Calculations on a surface O atom (bonded to 2 Si; 1.3 Å below the surface's top heavy atom; one of 4 alike) of α-cristobalite SiO2(101) with 4.9 single silanols per nm² with r²SCAN+rVV10 yield a d(O–Si) of 1.62 Å.